First-principles data

* Ta2V4CN2 (C2): r2SCAN meta-GGA average distance from the V site to its 3 nearest neighbors 2.034 Å
* TiVC (Cm): r2SCAN meta-GGA average distance from the V site to its 3 nearest neighbors 2.022 Å